{"compound": "gas-phase reaction SiMe3(OEt) → SiMe2(OEt) + Me", "method": "CCSD(T)//PBE0-D3(BJ)", "enthalpy of bond dissociation at 298 K [kJ mol⁻¹]": 388.5}